Calculated properties

orthorhombic Ti-Co-Pt compound TiCoPt(131) surface [Cmcm] by DFT-r2SCAN → surface formation energy 2.0 J/m^2
monoclinic Rb4As2S5 [Cc] by r²SCANh → total magnetic moment per atom 0.0 Bohr magnetons per atom
Sr2LuRuO6 [P21/c] by DFT-r2SCAN → total magnetic moment per atom 0.0 Bohr magnetons per atom
Ga2Zr5N3 [R-3m] by DFT-r2SCAN → mean atomic volume 15 Å³/atom
BaAl(BO3)F2 [P63/m] by the RPA on formation and cohesion (on r²SCAN's orbitals) → RPA cohesive energy 5.90 eV/atom, compound formation energy from RPA total energies -3.47 eV/atom
CaPbTe2 [P4/nmm] by r²SCAN+rVV10 → formation energy from the elements -1.2 eV/atom
hexagonal Sc3Si5 (scandium silicide) [P-62m] by r²SCAN+rVV10 → total magnetic moment per atom 0.0 Bohr magnetons per atom
Mg3ZnS4 [P-43m] by r²SCAN+rVV10 → total magnetic moment per atom 0.0 Bohr magnetons per atom
trigonal MgY6Si2S14 [P3] by DFT-r2SCAN → density 3.68 g/cc, signed distance to the hull of all other phases (positive above) -4 meV/atom, cohesive energy of the solid 5.28 eV/atom; vs measured: MgY6Si2S14 (hexagonal, P63): density 3.745 g/cm³ (single crystal, calculated from X-ray cell)
cubic NaPF6 (sodium hexafluorophosphate) [Fm-3m] by DFT-r2SCAN → total magnetic moment per atom 0.0 Bohr magnetons per atom
rhombohedral ordered Mg0.5Cd0.5Fe2O4 [R3m], double counting: following, bands: pbesol, kelvin: 600 by PBEsol+DMFT at 600 K, paramagnetic → calculated energy gap of the paramagnetic state from dynamical mean-field theory 3.9 eV, largest long-time local moment (z component, paramagnetic DMFT) 4.73 Bohr magnetons, largest equal-time local moment ⟨m_z²⟩^(1/2) from dynamical mean-field theory (DMFT) 4.75 Bohr magnetons
rhombohedral Cd3In2Se6 (cadmium indium selenide) [R3] by r²SCAN+rVV10 → density 5.46 g/cc, signed distance to the hull of all other phases (positive above) 21 meV/atom, cohesive energy of the solid 3.01 eV/atom
Ti2PdC [P63/mmc] by PBEsol+DMFT at 600 K with a fixed double counting → magnetic-ion share of the DMFT DOS at the gap edge where that share is smaller (0 if gapless or if a wide band sets the gap) 0.00 %
hexagonal CsMgI3 (cesium magnesium iodide) [P6_3/mmc] by r²SCAN+rVV10 → formation energy from the elements -1.5 eV/atom
monoclinic Na2Mg3F8 (sodium magnesium fluoride) [C2/m] by DFT-r2SCAN → total magnetic moment per atom 0.0 Bohr magnetons per atom
α-boron oxide by DFT-HSE06 → calculated energy gap 8.5 eV; vs measured: band gap 9.0 eV (α, hexagonal)